Calculated properties

GeAs2STe3 (R3m), on the lattice of GeSb2STe3; rVV10 (remark: without LO-TO splitting); highest phonon wavenumber at q = 0 (without LO–TO splitting): 192 cm-1